alpha-bismuth triborate by an independent-particle absorption spectrum (r2SCAN, shifted to HSE06's gap) => computed height of the onset of absorption above the band gap 0.38 eV, birefringence at 589 nm 0.119, refractive index at 589 nm 1.80; vs measured: refractive index = 1.917 (single crystal, at 1064 nm, greatest principal value, 298 K)
LaBaO (P4/nmm) by GGA-PBEsol => shear modulus 13 GPa, Young's modulus 33 GPa
GaZnAgS₃ (Cm) by HSE => lattice thermal conductivity in its best direction at 300 K by the Boltzmann equation in HSE06 4.42 W/(m K)
SnCaN₂ (Pna2₁) by r²SCAN => net moment 0.00 μB/atom
chalcopyrite BeSiAs₂ by evGW0 from r2SCAN => least direct gap by evGW0 2.00 eV
Au₇Y₃Si₄ (C2/m) by r²SCAN => computed band gap 0.00 eV
PtPb₂O₆ (Pnnm), temperature: 300 by Boltzmann equation in r2SCAN => mean width of the phonons, as a share of their frequency, in r2SCAN at 300 K 1.6 %, share of the lattice thermal conductivity that is tunnelling between modes at 300 K by the Boltzmann equation in r2SCAN 4.28 %
W₂AlNiO₈ (P1) by r2SCAN+U => largest atomic moment 1.66 μB, magnetisation 0.00 T, lead of parallel spins over the best other order -38 meV per magnetic atom